Computed values

Compound	Symmetry	Case	Theory	Computed largest gap near EF [eV]	Computed electronic gap between occupied and empty levels [eV]
W2SSe3	Pmm2, No. 25	neutral V_S center, cell size N_atoms = 24	HSE06+D3(BJ)	0.815	0.815